intermetallic YHfCu$_2$Ga$_2$ (space group P-6m2) | r2SCAN | Bader volume averaged over Y sites 16.4 Å^3 | Bader volume averaged over Hf sites 14.4 Å^3 | Bader volume averaged over Cu sites 17.5 Å^3 | Bader volume averaged over Ga sites 20.1 Å^3
RbK2GaSb2 (space group Ibam) | r²SCAN+rVV10 | energy above hull (E$_{hull}$) 29 meV/atom | cohesion energy 2.40 eV atom⁻¹ | ρ$_{calc}$ 3.42 g cm⁻³ | spin-orbit-corrected formation energy per atom -0.517 eV atom⁻¹
Sr$_2$Sb$_2$O$_2$Se$_3$ (space group C2/m) | r²SCAN shifted to the HSE06 gap | computed absorption edge offset above E$_g$ 0.12 eV | direct-transition absorption onset at α = 10 × 10⁴ cm⁻¹ 2.00 eV | ideal PCE at 0.5 μm absorber thickness (direct transitions only) 28.4 %
Ca3Pd2Bi3 (space group Cmcm) | r²SCAN+rVV10 | ħω_p 2.55 eV | RMS Fermi velocity 4.53 ×10⁵ m/s | product of resistivity and mean free path 36.7 ×10⁻¹⁶ Ω m² | min. plasma freq. 1.95 eV | maximum plasma frequency 3.10 eV | resistivity × MFP along the best axis 26.5 ×10⁻¹⁶ Ω m²
praseodymium gold phosphide Pr$_2$AuP$_3$ (space group Pnma) | r2SCAN | elastic stiffness constant C$_{44}$ 45.0 GPa | elastic stiffness constant C$_{55}$ 50.8 GPa | elastic stiffness constant C$_{66}$ 41.3 GPa
francium sodium gadolinium iodide Fr$_2$NaGdI$_6$ (space group Fm-3m) | HSE06 | computed lowest direct bandgap 3.96 eV | computed band gap with SOC 3.61 eV
intermetallic Dy$_2$NiSn$_6$ (space group Cmmm) | r2SCAN | occupation n_5p per Sn atom 2.7 | centre of gravity of the occupied Sn 5p states with respect to the Fermi energy -3.04 eV
yttrium bismuth oxide Y$_3$BiO$_6$ (space group Cmc2$_1$) | r2SCAN | energy above hull (E$_{hull}$) 96 meV/atom | cohesion energy 6.31 eV atom⁻¹ | ρ$_{calc}$ 6.57 g cm⁻³ | spin-orbit-corrected formation energy per atom -3.097 eV atom⁻¹